C18H24N2O4 (space group #2), at 1 GPa by r2SCAN+D3(BJ) => computed bandgap energy 1.12 eV
Nb2Pt7 (space group C2/m) by PET-OMat-S (machine-learned potential) => formation enthalpy -0.34 eV/atom
ScAg3As2O8 (space group #12) by HSE06 => computed bandgap energy 2.68 eV
FrMnSb (space group P4/nmm) by SOGGA (remark: doubtful) => CBM effective mass 1.05 m_e